Simulation summary

Compound	Space group	System	Functional	Result
ThBiSe	P4/nmm	Y substituting for Th, 1 in 8	r²SCAN	a 4.367 Å; cell length c 8.862 Å; average distance from the dopant site to its 9 nearest neighbors 3.234 Å; relative variation of the volume per atom -0.554 %
ScAl5N6	R3	neutral N vacancy (site 2 of 4), 24-atom cell, from the pure elements	PBE	formation enthalpy 4.8 eV
ordered Sc0.6Al0.4N(010)	Immm, No. 71	d_slab = 8.9 Å	r²SCAN	IP 4.0 eV
C	R-3	(10-11) surface, 10.2 Å film, hydrogen-capped	r²SCAN	EA 0.6 eV